Calculated properties

Within r2SCAN+rVV10, Li2Ca5 (R-3m) is found to have a calculated energy band gap of 0.00 eV.
Within HSE, RaAg2SiSe4 (I222) is found to have a calculated energy band gap of 1.33 eV.
Within r²SCAN, LiYTe2 (Pnma) is found to have a calculated energy band gap of 1.49 eV.
CsKPd2F6 (Fm-3m) was studied in HSE, where its calculated energy band gap equals 3.63 eV.
Within HSEsol, K2BrCl (Cm) is found to have a calculated energy band gap of 5.75 eV.
ScPtIn (Pnma) was studied in GGA-PBE, where its calculated energy band gap equals 0.00 eV.
LiAuBr4 (C2/c) was studied in HSE06+D3, where its calculated energy band gap equals 1.86 eV.
Within HSE, Cu2TiBr6 (C2/m) is found to have a calculated energy band gap of 1.80 eV.
rhombohedral BiAlO3 (R3c) was studied in HSE, where its calculated energy band gap equals 4.22 eV.
Within evGW0, KLi2F3 (Cmc2_1) is found to have a calculated energy band gap of 12.46 eV.
Within r2SCAN+rVV10, chalcopyrite BeSiN2 (I-42d) is found to have a calculated energy band gap of 4.16 eV.
Within r²SCAN, Na2Cu(OH)4 (P2_1/c) is found to have a calculated energy band gap of 1.83 eV.